DFT results

## CuIr₃Ni₂ (space group P3m1), cell parameters taken from Co₃Ni₂Cu
DFT (r2SCAN) results
calculated bandgap: 0.00 eV

## I₄P₃SbZn₄ (space group Cm)
r2SCAN+rVV10 results
remark: doubtful: the gap is so narrow that the bands may be crossed or inverted
calculated lowest direct band-gap energy E_dir: 0.054 eV

## AgNOZr (space group P4/mmm), under 5 GPa pressure
DFT (PBEsol) results
density of states N(E) averaged over approximately E_F ± 0.2 eV: 0.221 states/eV per atom
average v_F: 6.533 10⁵ m/s

## Ba₂Cl₂PTl (space group P-6m2), +3% isotropic strain within the (0001) plane
DFT (PBEsol) results
remark: doubtful
orientationally averaged effective hole mass (harmonic average): 4.551 m0

## Sr2CaGa2As4 (space group C2/m), -3.6% biaxial strain in the (001) plane
revTPSS results
density of states N(E) averaged over approximately E_F ± 0.2 eV: 0.038 states/eV per atom

## Ti2AuNiCu2In2 (space group P-4m2)
DFT (r2SCAN) results
calculated bandgap: 0.00 eV

## Fe₂MnSi (space group Fm-3m), -1% isotropic strain within the (001) plane
DFT (r2SCAN) results
total magnetic moment per atom: 1.59 μ_B/atom
observed: unstrained Fe2MnSi (L2_1, Fm-3m): saturation moment per atom 0.44 μB

## HfPtTe₆Zr (space group Cm)
rVV10 results
formation enthalpy: -0.59 eV atom⁻¹

## Al₂LaLuO₆ (space group P4/mmm), under 12 GPa pressure
hybrid DFT (HSE06) results
lattice constant a: 3.659 Å
lattice constant c: 7.308 Å
ρ_calc: 7.874 g/cm³
nearest-neighbor distance averaged over all atoms: 1.968 Å
shortest Lu–X distance (X in the first shell): 2.543 Å
maximum first-shell bond length around lutetium: 2.587 Å

## Na2NiH4 (space group I4/mmm)
hybrid DFT (HSE06) results
calculated bandgap: 0.00 eV

## BaO₆Ta₄ (space group P4/mmm)
DFT (r2SCAN) results
formation enthalpy: -2.69 eV atom⁻¹

## Ga4AlSb5 (space group Cm), +0.75% uniaxial strain along [0001]
PET-MAD-S 1.6 (machine-learned potential) results
average volume per atom: 29.2 A^3/atom

## Au₂HgS₂Se₂Si (space group Fmm2)
r2SCAN0 results
average volume per atom: 23.4 A^3/atom

## DyInSe₂ (space group R-3m)
SevenNet-0 (machine-learned potential) results
Voigt–Reuss–Hill shear modulus: 19.13 GPa
E_VRH: 49.32 GPa
C11: 64.10 GPa
C12: 21.33 GPa
C13: 27.54 GPa
C33: 71.09 GPa

## C₈H₁₈N₂S₄ (space group C2/m)
r2SCAN+D3(BJ)-ATM results
average volume per atom: 10.8 A^3/atom

## FeHg (space group P4/mmm)
DFT (PBEsol) results
remark: not the ground state
formation enthalpy: 0.53 eV atom⁻¹